First-principles data

Crystal & Symmetry & Case & Theory & Remark & Result & lab value \\
\hline
Au$_{3}$GaSr$_{2}$ & Pmm2 & Zn substituting for Ga, 1 out of 4 & PBEsol & - & density of states within about 0.4 eV of the Fermi level 0.509 states/eV per atom & - \\
CaCu$_{4}$In & F-43m & Ti substituting for Ca, 1 out of 4 & r2SCAN & - & density of states within about 0.4 eV of the Fermi level 0.376 states/eV per atom & - \\
Al$_{5}$Fe & I4/mcm & - & HSE06 & - & density of states within about 0.4 eV of the Fermi level 0.425 states/eV per atom & - \\
B2 CoFe & Pm-3m & - & WC & - & density of states within about 0.4 eV of the Fermi level 0.879 states/eV per atom; spin polarisation near the Fermi level -62.90 %; largest spin moment on one atom 2.710 μB & ordered moment 3.05 μB (ordered CsCl type, for Fe, approximate) \\
LaYMg5Cd & P4/mmm & - & vdW-DF-cx & - & density of states within about 0.4 eV of the Fermi level 0.468 states/eV per atom & - \\
CsRbHgF6 & P3m1 & - & HSE06 & - & density of states within about 0.4 eV of the Fermi level 0.574 states/eV per atom & - \\
4H-NbSe2 & P-6m2 & Si substituting for Se (site 4 of 4), 3.12% Si & MS-B86bl & doubtful: the cells may differ in a second way, such as a distortion that only some of them made, so their differences needn't come from the stated change & density of states within about 0.4 eV of the Fermi level 0.628 states/eV per atom & - \\
NbNiSi & P4/nmm & Ge substituting for Si, 1 out of 8 & r2SCAN+rVV10 & - & density of states within about 0.4 eV of the Fermi level 0.663 states/eV per atom & - \\